First-principles data

compound & case & method & remark & result \\
\hline
SiO2 on the polar faces of Al0.25Ga0.75N & Ga dangling bond (backed by three N) with added F (charge 0; 0.2 Å into the Al0.25Ga0.75N from the interface at the metal face (0001) of Al0.25Ga0.75N; nearest its centre are F at 1.0 Å, Ga at 1.0 Å and N at 2.0 Å) in a stack & PBEsol on HSE06 geometries & atoms' shifts narrowly missed their lab check; one small model of the interface & initial-state Ga 2p BE with the defect minus that without it, for one atom 3.5 Å from the defect center 0.03 eV; initial-state Al 2p BE with the defect minus that without it, for one atom 3.6 Å from the defect center 0.03 eV; initial-state N 1s BE with the defect minus that without it, for one atom 3.8 Å from the defect center 0.10 eV; initial-state O 1s BE with the defect minus that without it, for one atom 3.9 Å from the defect center 0.00 eV; initial-state Al 2p BE with the defect minus that without it, for one atom 4.0 Å from the defect center 0.16 eV; initial-state Ga 2p BE with the defect minus that without it, for one atom 4.1 Å from the defect center 0.22 eV \\
GaN with SiO2 films on its polar faces & O vacancy with added H (charge -1; 0.9 Å into the amorphous SiO2 from the interface at the Ga face (0001) of GaN; nearest its centre are H at 0.0 Å, Ga at 1.5 Å and O at 2.5 Å) in a stack & PBEsol on HSE06 geometries & atoms' shifts narrowly missed their lab check; one small model of the interface; atoms move off their sites & initial-state Ga 2p BE with the defect minus that without it, for one atom 1.5 Å from the defect center -1.35 eV; initial-state O 1s BE with the defect minus that without it, for one atom 2.5 Å from the defect center -0.45 eV; initial-state O 1s BE with the defect minus that without it, for one atom 2.7 Å from the defect center -0.38 eV; defect-induced N 1s BE shift without final-state effects (one atom 2.9 Å from the defect center, lower signed value of the 2 site types there) -0.92 eV; defect-induced initial-state N 1s binding-energy shift for one atom 2.9 Å from the defect center (higher-valued of 2 site types at that distance) -0.73 eV; defect-induced Si 2p BE shift without final-state effects (one atom 2.9 Å from the defect center, lower signed value of the 2 site types there) -0.58 eV \\